C<sub>2</sub>Si<sub>5</sub> [#160] | PBEsol | formation energy: 0.62 eV/atom
CoCsCl<sub>3</sub> [#194], moments aligned ferromagnetically | r2SCAN+rVV10 (remark: doubtful: it includes the strain energy of another functional's geometry) | formation energy: -1.63 eV/atom
Hf2N2S [P63/mmc] | PBE (remark: doubtful: it includes the strain energy of another functional's geometry) | formation energy: -1.76 eV/atom
Zn<sub>3</sub>CdSe<sub>4</sub> [#215] | MACE-MPA-0+D3(BJ) (machine-learned potential) | formation energy: -0.65 eV/atom
W<sub>2</sub>GaCuO<sub>8</sub> [#3] | r2SCAN | formation energy: -2.02 eV/atom
Fe<sub>2</sub>CuSr<sub>3</sub>O<sub>6</sub> [#123] | LDA | formation energy: -2.18 eV/atom
Al<sub>3</sub>NAs<sub>2</sub> [#156] | LDA (remark: doubtful: it includes the strain energy of another functional's geometry) | formation energy: -0.47 eV/atom
La2CuTiO6 [Fm-3m] | RPBE (remark: doubtful: it includes the strain energy of another functional's geometry) | formation energy: -2.56 eV/atom
CdSnS2 [I4/mcm] | LAK (remark: doubtful: it includes the strain energy of another functional's geometry) | formation energy: -0.20 eV/atom
CrMgO<sub>4</sub> [#141] | RPBE | formation energy: -2.00 eV/atom [lab value: CrMgO4 (phase not stated): formation enthalpy -321.1 kcal/mol (298 K)]
Ta7WC6Si2 [Cm] | PBEsol (remark: doubtful: it includes the strain energy of another functional's geometry) | formation energy: -0.35 eV/atom
GePb<sub>2</sub>C<sub>2</sub>Sn [#156] | PET-MAD-S 1.6 (machine-learned potential) | formation energy: 1.03 eV/atom
BiSbSe<sub>2</sub> [#156] | PBE+D3 (remark: doubtful: it includes the strain energy of another functional's geometry) | formation energy: -0.27 eV/atom
rutile TaO<sub>2</sub> | PBEsol (remark: doubtful: it includes the strain energy of another functional's geometry) | formation energy: -2.63 eV/atom
GaInTe<sub>2</sub> [#130] | vdW-DF-cx (remark: doubtful: it includes the strain energy of another functional's geometry) | formation energy: -0.32 eV/atom
Y<sub>4</sub>As<sub>2</sub>Te<sub>3</sub> [#215] | revPBE (remark: doubtful: it includes the strain energy of another functional's geometry) | formation energy: -0.89 eV/atom